We ran r²SCAN+rVV10 shifted to the HSE06 gap on monoclinic SnSr₂SbP [No. 11] and found that its refractive index at long wavelengths is 3.14, its electronic permittivity is 9.83, its refractive index at 589 nm is 4.29, its birefringence at long wavelengths is 0.497, its birefringence at 589 nm is 1.494 and its onset of direct absorption at 1 per μm is 1.36 eV.